Simulation summary

Ca2PdScO6 [P2_1/c]; HSE06; sizes of the largest moments within atomic spheres (Pd) 0.32 μB; sizes of the largest moments within atomic spheres (O) 0.14 μB
Ag6SiF12 [R-3]; HSE06; sizes of the largest moments within atomic spheres (Ag) 0.22 μB
CsNaMoBr6 [P312]; HSE06; sizes of the largest moments within atomic spheres (Mo) 1.52 μB
C10H10Cl10Cu3N2 [P-1]; HSE06; sizes of the largest moments within atomic spheres (Cu) 0.66 μB; sizes of the largest moments within atomic spheres (Cl) 0.13 μB
Mn3CrO8 [P6_3mc]; HSE06; sizes of the largest moments within atomic spheres (Mn) 2.67 μB; sizes of the largest moments within atomic spheres (Cr) 1.76 μB
Bi2MgCrO6 [P-1]; HSE06; sizes of the largest moments within atomic spheres (Cr) 1.70 μB
PtVO4 [I41md]; HSE06; sizes of the largest moments within atomic spheres (V) 0.84 μB
ZnMnSi4O10 [P4/ncc]; HSE06; sizes of the largest moments within atomic spheres (Mn) 4.23 μB
LiCu2F5 [Cmcm]; HSE06; sizes of the largest moments within atomic spheres (Cu) 0.82 μB
TiVO4 [P21/c]; HSE06; sizes of the largest moments within atomic spheres (V) 0.77 μB
KHg(SO4)2 [P-3]; HSE06; sizes of the largest moments within atomic spheres (O) 0.12 μB; sizes of the largest moments within atomic spheres (Hg) 0.10 μB
KNiScCl6 [P312]; HSE06; sizes of the largest moments within atomic spheres (Ni) 1.70 μB
ordered VBr1.5Cl1.5 [P1]; HSE06; sizes of the largest moments within atomic spheres (V) 1.73 μB
Cs2RbTiF6 [P-1]; HSE06; sizes of the largest moments within atomic spheres (Ti) 0.71 μB
Cu3B2P2O9(HPO4)(OH)2 [Cc]; HSE06; sizes of the largest moments within atomic spheres (Cu) 0.81 μB
C7H11NNiO8 [P-1]; HSE06; sizes of the largest moments within atomic spheres (Ni) 1.75 μB